Computed values

At the MACE-MPA-0 (machine-learned potential) level, Ni4NbHf2Ge4 (space group Immm, no. 71) (remark: without LO-TO splitting) shows a highest phonon wavenumber at q = 0 (without LO–TO splitting) of 282 cm^-1.

At the MACE-MPA-0 (machine-learned potential) level, SrNiCuSi (space group P63mc) (remark: without LO-TO splitting) shows a highest phonon wavenumber at q = 0 (without LO–TO splitting) of 327 cm^-1.

At the PET-OMat-S (machine-learned potential) level, Zn3AuZr2 (space group R-3m, no. 166) (remark: without LO-TO splitting) shows a highest phonon wavenumber at q = 0 (without LO–TO splitting) of 254 cm^-1.

At the PBEsol level, SnCaSb2O8 (space group C2/m, no. 12) (remark: doubtful: it relaxed to a cell whose proportions differ from the given one's by over 8%; without LO-TO splitting) shows a highest phonon wavenumber at q = 0 (without LO–TO splitting) of 748 cm^-1.